Calculated properties

* HfCoGe (Pnma), (100) surface, 16.0 Å film: DFT-PBEsol electron work function 4.77 eV
* CaYAgS3 (P21/m), neutral Ag vacancy, 24-atom cell, from the pure elements: LAK (remark: doubtful: it includes the strain energy of another functional's geometry) E_form 0.38 eV